At the r²SCAN+rVV10 level, one Sn atom on a free-standing graphene membrane with a H-terminated nanopore made by removing one six-membered ring, with 6 rim atoms bearing one H each (at the top of the penetration barrier) shows a minimum Sn–H distance of 2.17 Å.